We ran transition-state theory on optB88-vdW//r²SCAN+rVV10 on bis(ethylcyclopentadienyl)ruthenium adsorbed on a full inhibitor layer of methoxytrimethylsilane (bound by SiMe3(OMe) → SiC4H11O* + ½ H2; 2.5 per nm²), less one molecule per cell, on clean (0001) surface of ruthenium (1.57 nm² of surface per supercell) (remark: not checked against measurements; with estimated vibrations) and found that its Arrhenius activation energy of molecular desorption (250 °C) is 0.96 eV, its log10 of the rate constant of molecular desorption in s⁻¹ (150 °C) is 6.8, its log10 of the rate constant of molecular desorption in s⁻¹ (250 °C) is 9.0 and its log10 of the rate constant of molecular desorption in s⁻¹ (350 °C) is 10.5.
We ran ωB97M-V/SMD//B3LYP-D4 with no outer waters on the aqueous [SbCl2(OH)(H2O)] complex (sawhorse geometry, spin singlet) and found that its lowest Wiberg bond order from Sb to Cl is 0.66, its highest Wiberg bond order from Sb to Cl is 0.74, its Wiberg bond order from Sb to hydroxide is 0.74 and its Wiberg bond order from Sb to water is 0.18.
When an O atom (bonded to 2 In and 2 Zn; 3.82 Å from the defect) at interstitial H (charge -1; as a hydroxyl; nearest metals Zn at 2.5 Å, Zn at 2.5 Å, Zn at 2.6 Å, Ga at 2.7 Å and In at 2.8 Å) in amorphous In-Ga-Zn-O (In:Ga:Zn = 1:1:2) is calculated with LAK on r²SCAN geometries (remark: such values missed their lab check; a learned potential made the glass; metals trap two of the electrons, and in HSE06 such forms are almost never as stable as charge +1; includes a lasting rearrangement of the glass), the quadrupole coupling C_Q of ¹⁷O is -2.00 MHz.
When gaseous LuOF (name: fluorooxolutetium) is calculated with r²SCAN-D4//ωB97X-D3(BJ) (remark: not checked against measurements), the vertical ionization energy is 8.93 eV, the adiabatic ionization energy is 8.48 eV, the vertical electron affinity is 1.48 eV, the adiabatic electron affinity is 1.53 eV and the anion vertical detachment energy is 1.61 eV.
When an O atom (bonded to 2 In and 1 Ga; 3.17 Å from the defect) at interstitial H (charge -1; as a hydroxyl; nearest metals Zn at 2.5 Å, In at 2.5 Å, In at 2.6 Å, Zn at 2.6 Å and In at 3.6 Å) in low-density amorphous InGaZnO4 (5.24 g/cm³) is calculated with HSE06 on r²SCAN geometries (remark: such values missed their lab check; a learned potential made the glass; metals trap two of the electrons, and in HSE06 such forms are almost never as stable as charge +1; includes a lasting rearrangement of the glass), the quadrupole coupling C_Q of ¹⁷O is 5.03 MHz.
When an isolated pair of neutral Ca and In atoms (lowest electronic state found, spin-unrestricted) is calculated with scalar-relativistic r²SCAN, the expectation value of S² (2 Å apart) is 3.75, the expectation value of S² (2.2 Å apart) is 3.76, the expectation value of S² (2.4 Å apart) is 3.76, the expectation value of S² (2.6 Å apart) is 3.76 and the expectation value of S² (2.8 Å apart) is 1.15.
When a Si dangling bond (backed by three O) near the interface of SiO2 on Si0.75Ge0.25(001) strained to Si (3.6 Å into the amorphous SiO2 from interface 2, total charge 0, reaction: Si-F + H2O → Si-OH + HF) is calculated with HISS + transition-state theory with a kT/h prefactor (remark: one path at one site in one model; not checked against measurements), the log10 of the zero-point-corrected forward rate per second (at 125 °C) is -3.0 and the log10 of the zero-point-corrected forward rate per second (at 400 °C) is 3.7.
We ran PBE0-D3(BJ)//ωB97X-D3(BJ) on dissociative electron attachment to gas-phase C4F10 yielding CF3CFCF2CF3⁻ + F (parent molecule: decafluorobutane) (remark: not checked against measurements) and found that its thermochemical threshold energy at 0 K is 2.26 eV.
When the gas-phase dissociation nBu → nPr + CH2 (parent molecule: butyl radical) is calculated with r²SCAN-D4//ωB97X-D3(BJ) (remark: not checked against measurements), the bond dissociation energy at 0 K is 3.94 eV.
When randomly placed H atoms on N sites in W2N (I41/amd) (12.0 per 100 lattice sites, or 36% of the N sites) is calculated with r²SCAN on PBEsol geometries, the density of states at the Fermi level is 0.41 states/(eV atom).
We ran r²SCAN+rVV10 on polar orthorhombic (Pca21) HfO2 with In on 6.25% of the cation sites and compensating vacancies on 1.56% of the O sites ((001) film at +2% biaxial strain, one quasi-random Hf30In2O63 cell, single domain, axis 1 the long one and 3 along the polarization as counted from fluorite) (remark: not checked against measurements) and found that its piezoelectric constant e33 is -1.79 C/m², its piezoelectric constant e31 is -2.63 C/m², its piezoelectric constant e32 is -1.54 C/m², its piezoelectric constant e15 is -0.44 C/m² and its piezoelectric constant e24 is 0.44 C/m².
We ran rev-vdW-DF2//r²SCAN+rVV10 on the reaction NH3(g) → NH2* + H* (dissociative adsorption; NH2 goes to the Al atom and H to the N atom) at two bonded surface atoms (bare Al and bare N) on bare GaN(10-10) (slab model with a 1.32 nm² lateral cell) (remark: not checked against measurements) and found that its adsorption energy before reaction (negative if bound) is -1.88 eV.
When adsorbed C2H4 on Ir(111) is calculated with RPBE//rev-vdW-DF2 (remark: the same calculation in rev-vdW-DF2 missed its lab check on binding energies), the harmonic free energy of adsorption at 10 Pa (200 °C) is 0.64 eV, the harmonic free energy of adsorption at 10 Pa (300 °C) is 0.89 eV and the harmonic free energy of adsorption at 10 Pa (400 °C) is 1.14 eV.
We ran HSE06 on PdZrSb (Pnma) (after r2SCAN structural relaxation, unit cell with b < a < c) and found that its ballistic conductance per area (across the (111) plane) is 0.253 ×10¹⁵ S/m².
When the APB on (110) in RuSi (Pm-3m) (fault vector 1/2[1-11], slid laterally off the ideal configuration) is calculated with RPBE on r²SCAN geometries (remark: the same calculation in r2SCAN missed its lab check), the fault energy is 254 mJ/m².
We ran r²SCAN+rVV10 on SnS-structured SnS in the monolayer limit (at +4% strain along the zigzag axis with the other axis held, uniform polarization reversal at fixed lattice, at the transition state) (remark: not checked against measurements) and found that its shortest Sn-S distance (Sn with 5 neighbors) is 2.54 Å and its longest Sn-S distance (Sn with 5 neighbors) is 3.32 Å.
When an In atom (with a share of the trapped electrons; neighbours O at 2.08, 2.14 and 2.16 Å; nearest metal In at 2.73 Å; 2.53 Å from the defect) at interstitial H (charge -1; as a hydroxyl; nearest metals Ga at 2.3 Å, In at 2.5 Å, In at 2.8 Å, In at 3.1 Å and In at 3.4 Å) in amorphous indium gallium oxide with an atomic In:Ga ratio of 1:1 is calculated with r2SCAN (remark: such values missed their lab check, which had only other elements; a learned potential made the glass; metals trap two of the electrons, and in HSE06 such forms are almost never as stable as charge +1; includes a lasting rearrangement of the glass), the quadrupole coupling C_Q of ¹¹⁵In is -437 MHz and the field-gradient asymmetry η is 0.11.
When the reaction Si3H8* → SiH3SiH2* + SiH3* on Si-terminated tetragonal MoSi2(112) precovered with 16.9 Si per nm² (1.24 nm² cell) is calculated with harmonic transition-state theory on optB88-vdW//rev-vdW-DF2 (remark: the same calculation in rev-vdW-DF2 missed its lab check on clean surfaces' barriers; the surface itself rearranges; the layer rearranges into a lower form than its reference; the layer has a lower arrangement that the search missed; counts from the reactant's rearranged layer), the log10 of the forward rate constant in s⁻¹ (200 °C) is 3.6, the log10 of the forward rate constant in s⁻¹ (300 °C) is 5.1, the log10 of the forward rate constant in s⁻¹ (400 °C) is 6.2 and the log10 of the backward rate constant in s⁻¹ (300 °C, per site at unit coverages) is -6.7.
We ran ωB97M(2) with measured sublimation enthalpies and rev-vdW-DF2's formation energy of the solid on the reaction of gaseous TiI4 with 6 SiH2I2(g) to give solid TiSi2, 4 SiI4(g) and 6 H2(g) (remark: the same calculation in ωB97M-V missed its lab check) and found that its reaction enthalpy at 298 K is -0.43 eV.
We ran ωB97M-V without VV10//ωB97X-D3(BJ) on gaseous Fe(dmbd) (name: (2,3-dimethylbutadiene)iron) and found that its dipole moment is 1.13 D.
When an O2 molecule at an interstitial site in amorphous InGaZnO with an In:Ga:Zn ratio of 4:2:3 (at a site beside a void where it rests at charge 0 as a triplet O2 molecule, with O bonded to Zn at 2.35 Å, and O bonded to Zn at 2.41 Å) is calculated with DD-PBE0 (remark: a learned potential made the glass; not checked against measurements, and a related check on crystals missed; one site in one model), the effective correlation energy U is 0.71 eV.
When an inhibitor layer of tris(dimethylamino)(methyl)silane (bound by SiMe(NMe2)3 + H* → SiC5H15N2* + C2H7N) on a-SiO2 (4.1 OH/nm²) (1.45 nm² supercell, coverage of 0.7 molecules/nm²) is calculated with r²SCAN+rVV10 (remark: one patch of a glass that a learned potential made; the slab has a lower form), the fraction of the surface covered by the molecules' van der Waals spheres is 0.31, the diameter of the widest opening is 8.6 Å and the mean height of the molecules' top atoms above the surface is 3.5 Å.
When the reaction Ru(EtCp)2 → C14H17Ru* + H* (by C-H scission; Ru(EtCp)2 = bis(ethylcyclopentadienyl)ruthenium) at a full inhibitor layer of trimethoxy(propyl)silane (bound by Si(nPr)(OMe)3 → SiC5H13O2* + CH2O* + ½ H2; 2.0 per nm²) on bare Mo(110) (1.54 nm² cell) is calculated with r²SCAN+rVV10 (remark: not checked against measurements), the reaction energy (from the separated reactants to the adsorbed products) is -0.57 eV.
We ran r²SCAN-D4//ωB97X-D3(BJ) on gaseous MnI(CO)5 (name: pentacarbonyliodomanganese) (remark: not checked against measurements; the double hybrid and the other functionals disagree; probably a little low, as the bonds to iodine come out too short) and found that its vertical electron affinity is 0.88 eV.